r2SCAN on r2SCAN+rVV10 geometries run on bare Co(0001) slab, Cl atom (bonded to 3 Co of the surface) of reacted ClF3 (split into Cl (on Co) and 3 × F (on Co)), adsorption density 1.19 nm⁻² (remark: other products may be lower) finished: Bader effective charge of chlorine in the ground state = -0.51 e, Bader charge on Cl in the core-hole state, including the charge of the hole = -0.02 e, screening electrons gained by the adsorbate with the core hole (Bader count, which overstates charge transfer) = 0.55
B2GP-PLYP-D3(BJ)//ωB97X-D3(BJ) run on the gas-phase dissociative electron attachment e⁻ + HfCl(OH) → Hf(OH)⁻ + Cl (remark: not checked against measurements; the spin-orbit correction may lower a closed shell slightly too much) finished: thermochemical onset at 0 K = 5.36 eV
rev-vdW-DF2 run on Ti(NH2)* → Ti* + NH2* on the N/Ti-terminated (100) surface of TiN (remark: this method missed its lab check) finished: forward activation barrier from the adsorbed reactant = 1.53 eV
GGA-PBEsol run on polar o-phase of Hf0.5Zr0.5O2 (Pca2_1) with Ge substituting 6.25% of the cations and 1.56% of the O sites left vacant without charge compensation, zero stress, single Hf15Zr15Ge2O63 SQS, single domain, axis 1 ∥ long axis, axis 3 ∥ P (fluorite reference) (remark: not checked against measurements) finished: stiffness tensor element c11 = 335 GPa, stiffness tensor element c22 = 355 GPa, stiffness tensor element c33 = 350 GPa, stiffness tensor element c23 = 119 GPa, stiffness tensor element c13 = 102 GPa, stiffness tensor element c12 = 128 GPa
HSE06 run on (001)Si/SiO2 structure at 1.5% equibiaxial compressive strain, O atom (bonded to 2 Si at 1.61 to 1.68 Å with an angle of 131°; 3.1 Å from the defect's centre; 1.5 Å into the amorphous SiO2 from the interface) at a Si dangling bond (backed by three Si, a centre of the Pb family) (charge -1; 0.7 Å into the Si from the interface) in a stack (remark: one small model of the interface) finished: net charge on O from ground-state IAO population analysis = -0.91 e
ωB97X-D3(BJ) run on gaseous Ru(Me-amd)(CO)⁺, triplet, cation of: carbonyl(N,N'-dimethylacetamidinato)ruthenium finished: net Hirshfeld charge on the Ru atom = 0.61 e, Hirshfeld charge on the N,N'-dimethylacetamidinato ligand = 0.33 e, total Hirshfeld charge of the carbon monoxide ligand = 0.06 e, Hirshfeld spin density on Ru = 1.64, Hirshfeld spin population on the N,N'-dimethylacetamidinato ligand = 0.38, Hirshfeld spin density on the CO ligand = -0.01
r2SCAN on r2SCAN+rVV10 geometries run on clean RuAl(110) slab, surface Al atom (bonded to 6 Ru and 4 Al, and to Cl of the adsorbate; 0.1 Å below the adsorbate-free surface's top heavy atom; one of 3 alike) beside reacted Si2Cl6 (split into Cl3Si2 (on Ru) and 3 × Cl (on Al and Ru)), adsorption density 1.00 nm⁻² (remark: other products may be lower) finished: Bader effective charge of aluminum in the ground state = 1.95 e, Bader charge on Al in the core-hole state, including the charge of the hole = 0.66 e, initial-state ΔBE(Al 2p3/2) range across like atoms (max − min) = 0.33 eV
r2SCAN + dilute-defect thermodynamics run on Pd2Al3 (No. 164), Pd interstitial (remark: not checked against measurements) finished: effective energy of formation of the defect at low temperature, stoichiometric crystal = 0.66 eV
scalar-relativistic r2SCAN run on isolated neutral He–Rb diatomic system, minimum-energy electronic state among those found finished: HOMO energy at 0.3 Å = -3.61 eV, HOMO energy at 0.35 Å = -3.47 eV, HOMO energy at 0.4 Å = -3.24 eV, HOMO energy at 0.45 Å = -3.05 eV, HOMO energy at 0.5 Å = -2.95 eV, HOMO energy at 0.6 Å = -2.93 eV
PBE0-D3(BJ)//ωB97X-D3(BJ) run on the gas-phase dissociative ionization e⁻ + WHF → WF + H⁺ + 2 e⁻ (remark: not checked against measurements) finished: thermochemical onset at 0 K = 16.63 eV
ωB97M-V//ωB97X-D3(BJ) run on gaseous Ru(acac), name: (acetylacetonato)ruthenium (remark: not checked against measurements; a ground state's spin is unsure) finished: ionisation energy (vertical) = 6.60 eV, AIE = 6.54 eV, EA_adiab = 0.54 eV
r2SCAN+rVV10 run on Ru_3 on clean NiAl(110), putative global minimum, unreacted with the surface (remark: this method missed its lab check; its magnetic state differs between methods) finished: island binding energy per atom with respect to well-separated adatoms (> 0 if bound) = 0.29 eV, energy cost of splitting off one atom as an isolated adatom = 0.58 eV, ΔE per atom relative to bulk metal = 1.84 eV, average energy per atom needed to remove all atoms of the cluster from the surface to vacuum as free atoms = 4.83 eV
r2SCAN with HSE06 band edges run on m-hafnium oxide, W interstitial (remark: a lower state may be missing; spin-orbit coupling matters here, and is left out; less sure for a partly filled d or f shell; an unsure finite-size correction; a charge may not be stable; the host's gap may be too narrow) finished: (5+/4+) thermodynamic transition level above the valence band edge = 1.90 eV, (5+/4+) thermodynamic transition level below the conduction band edge = 3.79 eV, (4+/3+) thermodynamic transition level above the valence band edge = 2.13 eV, (4+/3+) thermodynamic transition level below the conduction band edge = 3.56 eV
r²SCAN run on N at the Ir(111)/TiN(001) coincidence interface, lowest-energy interstitial site, 1 solute per 1.02 nm², 16:11 surface-cell coincidence, twist 4.3°, TiN strain 3.6% and 0.3% (remark: not checked against measurements; an idealized interface, with no sites tried inside the TiN) finished: segregation energy relative to an interstitial site in bulk Ir (negative = favorable segregation) = -1.98 eV
HSE06 on r2SCAN geometries run on amorphous phase of InGaZnO4 (3 K/ps quench), O atom (bonded to 1 Ga and 3 Zn; 3.93 Å from the defect) at interstitial H (charge +1; as a hydroxyl; nearest metals Ga at 2.3 Å, Ga at 2.6 Å, In at 2.8 Å, In at 3.1 Å and In at 3.1 Å) (remark: such values missed their lab check; a learned potential made the glass) finished: NQCC C_Q for ¹⁷O = -3.47 MHz
dielectric-dependent range-separated hybrid r2SCAN run on free-standing 2H-MoS2 monolayer with an adsorbed Au atom finished: equilibrium charge state at midgap = 0.00 e, maximum stable defect charge q_max = 1 e, lower limit of the stable charge-state range = -1 e
RPBE//rev-vdW-DF2 run on overlayer of C atoms on the mixed Mo/Si termination of tetragonal MoSi2(110), cell cross-section 1.25 nm^2 (remark: not checked against measurements; lies above a mixture of thinner and denser layers in rev-vdW-DF2) finished: adsorbate formation energy averaged over the layer, 4.8 nm⁻², with chemical potentials set by CH4(g) and H2(g) = 2.36 eV
transition-state theory on HSE06-D3(BJ)//r2SCAN+rVV10 run on amorphous SiO2 film surface with an areal OH density of 4.1/nm², (1-ethyl-1,4-cyclohexadiene)(ethylbenzene)ruthenium adsorbed on a full inhibitor layer of (dimethylamino)trimethylsilane (bound by SiMe3(NMe2) + H* → SiC3H9* + C2H7N; 2.8 per nm²), less one molecule per cell,, surface cell area 1.45 nm², p = 10 Pa (remark: not checked against measurements; one patch of a glass that a learned potential made; the slab has a lower form; with estimated vibrations) finished: common logarithm of the fraction of sites occupied by the intact molecule at equilibrium at 250 °C, disregarding reactions = -7.0
r2SCAN-D4/SMD//B3LYP-D4 with no outer waters and a literature proton hydration energy run on aqueous equilibrium HF ⇌ F⁻ + H⁺ (remark: the same calculation in ωB97M-V/SMD missed its lab check; the method's mean absolute error on like measurements is 3.4 log units) finished: ionisation constant pKa at 25 °C = 13.5
RPBE//rev-vdW-DF2 run on the reaction SiCl3N(CH3)2* → SiCl2N(CH3)2* + Cl* on Si-terminated TiSi(210) (axes b < c < a) (remark: the reactant is unbound in this method, so this means little) finished: forward activation barrier from the adsorbed reactant = 0.64 eV
HSE06 + Boltzmann transport with a constant mean free path run on Sc2Ni2Sn (P4/mbm), r2SCAN structure (remark: the same calculation in r2SCAN missed its lab check; the mean Hall coefficient's sign depends on the scattering that is assumed; so anisotropic that a polycrystal's value can lie far from the mean) finished: low-field Hall coefficient R_0 for H ∥ a at T = 295 K = -0.759 ×10⁻¹⁰ m³/C, ordinary Hall coefficient R_0 in the low-field limit (T = 295 K, H ∥ c, negative for electrons) = -10.3 ×10⁻¹⁰ m³/C, orientationally averaged weak-field ordinary Hall coefficient at 295 K = -3.94 ×10⁻¹⁰ m³/C
r2SCAN-D4//ωB97X-D3(BJ) run on gas-phase dissociative attachment (e + SiCl3(SH) → SH⁻ + SiCl3) (remark: not checked against measurements) finished: thermochemical onset at 0 K = 1.41 eV
r2SCAN+rVV10//rev-vdW-DF2 run on NH2 overlayer on the Al-terminated (110) face of γ-TiAl, cell cross-section 1.37 nm^2 (remark: not checked against measurements; the surface itself rearranges; the slab's lower magnetic state isn't used) finished: adsorbate formation energy averaged over the layer, 5.8 nm⁻², with chemical potentials set by NH3(g) and H2(g) = -0.86 eV, adsorbate formation energy averaged over the layer, 8.8 nm⁻², with chemical potentials set by NH3(g) and H2(g) = -0.78 eV
r2SCAN+rVV10 on rescaled r2SCAN geometries run on silver (No. 225), H bound to a monovacancy, H adjacent to 5 Ag, relative to the vacancy-free host and H2 gas (remark: not checked against measurements) finished: E_sol (no ZPE) = 1.40 eV, energy of solution corrected for zero-point vibrations using r2SCAN frequencies = 1.36 eV